Simulation summary

GGA-PBEsol predicts that the (010) surface plane of FeNiB2 [Pmc21, No. 26] (film thickness 11.7 Å) has a mean distance to the nearest neighbour of 1.926 Å, a distance between the film's outermost nuclei of 10.61 Å and a shortest distance between two atoms of 1.689 Å.